Calculated properties

Crystal & Space group & Theory & Calculated minimum vertical gap between the valence and conduction bands [eV] & measured \\
\hline
triclinic FeVO4·H2O & P-1, #2 & DFT (PBE) & 1.07 & - \\
Ba2MnCl6 & Fm-3m & r2SCAN+U & 3.12 & - \\
trigonal AsBrHg3Te & P3, #143 & HSE06 hybrid DFT & 2.45 & - \\
monoclinic FeNbO4 & P2/c & r2SCAN+rVV10 & 2.28 & optical gap 2.04 eV (monoclinic, powder, diffuse reflectance) \\